At the HSE06 level, RuSrO3 (C2/c, no. 15) shows a calculated band gap of 0.66 eV. In the lab, RuSrO3 (Pnma) shows a band gap of 0 eV (a metal, no gap).
According to r²SCAN, GaPtPdLa (P-6m2, no. 187) has a calculated E_gap with SO coupling of 0.00 eV.
At the r2SCAN+U level, Rh3CuO6 (R3, no. 146) shows a local magnetic moment on Cu of 0.65 μB.
At the r²SCAN level, Ca7Sr2Ba3 (P2/m, no. 10) shows a magnetization of 0.019 T and a DOS spin polarization at EF of 15 %.